Simulation summary

A P substitutional on S in Cu2ZnIn2S5 [Cm, no. 8] was studied in the study of a defect (r2SCAN, against HSE06's band edges), where its ΔEf of the defect at midgap under optimal growth conditions for its formation equals 0.76 eV.
Within r2SCAN, the (0001) face of ZrP2O6F2 [P-3m1, no. 164] is found to have a surface formation energy of 0.0 J/m2.
Within r2SCAN, Sc2CrF9 [P-3m1, no. 164] is found to have a total magnetic moment per atom of 0.0 μB per atom.
The (11-21) face of CrSi2-type HfSn2 was studied in r2SCAN, where its adsorption energy of the undissociated NH3 molecule with the r²SCAN meta-GGA equals -1.37 eV.
MgHfN2 [I41/amd, no. 141] was studied in G₀W₀@r2SCAN (with r2SCAN's spin-orbit coupling added), where its calculated lowest direct G₀W₀ quasiparticle gap including SOC equals 1.86 eV and its calculated difference between the direct and fundamental band gaps (G0W0+SOC) equals 0.00 eV.
Mn5Fe5Si6 [Amm2, no. 38] was studied in r2SCAN, where its maximum on-site magnetic moment equals 3.23 μB, its volume magnetization μ0M equals 1.48 T, its absolute DOS spin polarization at EF equals 45 % and its magnetic energy difference ΔE = E_other − EFM (lowest-energy other order) equals 20 meV per magnetic atom.
Lu8CoGe3O20 [P1, no. 1] was studied in HSEsol, where its calculated band gap Eg equals 3.1 eV.
Ni4GaGe [Pmc21] was studied in r2SCAN, where its average volume per atom equals 11 Å³/atom.